Computed values

Cd4N (space group Pm-3m)
functional: LDA
electronic DOS g(EF): 0.476 states/eV per atom

Cu4CdZnSn2S8 (space group P-42m, tetragonal)
functional: PET-MAD-S 1.6 (machine-learned potential)
mean atomic volume: 20.6 Å3/atom